Computed values

According to r2SCAN+rVV10, α-MnS (remark: not the ground state) has a net spin moment of 2.49 μB per atom.
According to PBE+D3(BJ), WVSe4 in P-6m2 has a net spin moment of 0.15 μB per atom.
At the GGA-PBEsol level, rhodochrosite (MnCO3) in R-3c (+1% uniaxial strain along [11-20], other dimensions held) shows a net spin moment of 0.00 μB per atom.
According to PBE+U, Li12Mg16Eu in I-43m has a net spin moment of 0.26 μB per atom.
According to HSEsol, CuF2 in Pbca (-0.5% uniaxial strain along [100]) has a net spin moment of 0.00 μB per atom.
According to r²SCAN, Cs6Mn2O7 in P2_1/c has a net spin moment of 0.00 μB per atom.
At the SCAN level, BiRuFe2O6 in R3 (at 5 GPa) (remark: not the ground state) shows a net spin moment of 0.70 μB per atom.
At the AM05 level, Fe7Ge4 in P-6m2 shows a net spin moment of 1.17 μB per atom.
According to r²SCAN, Ag6CuVF12 in R-3 has a net spin moment of 0.00 μB per atom.
At the GGA-PBE level, ZnMnTe2 in Pmmm (+0.75% biaxial strain in the (010) plane) shows a net spin moment of 0.00 μB per atom.
According to PW91, hcp Ni in P6_3/mmc has a net spin moment of 0.62 μB per atom. As measured, Ni (Fm-3m) has a saturation moment per atom of 0.6 μB (bulk).
According to SCAN, Pb2Ir2O5 in P4/mmm has a net spin moment of 0.18 μB per atom.
According to revPBE, MnB4 in Pnnm (spins ferromagnetic) has a net spin moment of 0.12 μB per atom.
At the GGA-PBE level, RuPb2TaO6 in Fm-3m shows a net spin moment of 0.10 μB per atom.
At the WC level, Fe2GaO4 in Imma (-0.5% biaxial strain in the (100) plane) shows a net spin moment of 0.07 μB per atom. As measured, unstrained Fe2GaO4 (spinel, Fd-3m) has a saturation moment per atom of 0.679 μB (quenched).
At the LDA level, Mn3Fe3GaGe in P4mm shows a net spin moment of 1.58 μB per atom.